We ran HSE06 on a vacant Si site near the interface between a SiO$_2$ overlayer and Si$_{0.75}$Ge$_{0.25}$(001) constrained to the in-plane lattice of Si (4.8 Å from interface 2 on the Si$_{0.75}$Ge$_{0.25}$ side, at a site with 1 Ge and 3 Si nearest neighbours) (remark: one site in one model; one charge is only metastable; a nearby site is lower; a lower state of another sort isn't counted; this method missed its lab check) and found that its transition level above valence band of Si0.75Ge0.25 (+1/0) is -0.16 eV, its transition level below conduction band of Si0.75Ge0.25 (+1/0) is 1.07 eV, its transition level above valence band of amorphous SiO2 (+1/0) is 4.24 eV and its transition level below conduction band of amorphous SiO2 (+1/0) is 3.23 eV.

We ran HISS on an undercoordinated Si site (one dangling bond, back bonds to Ge, O and Si) with additional sulfur near the interface of HfO$_2$/SiO$_2$ on (001)-oriented Si$_{0.75}$Ge$_{0.25}$ pseudomorphically strained to Si (0.6 Å into the Si$_{0.75}$Ge$_{0.25}$ from interface 1, its upper (001) face against SiO$_2$) (remark: one site in one model; a metastable level in HSE06; a lower structure may be missing; the same calculation in HSE06 missed its lab check) and found that its transition level above valence band of Si0.75Ge0.25 (0/-1) is 0.39 eV.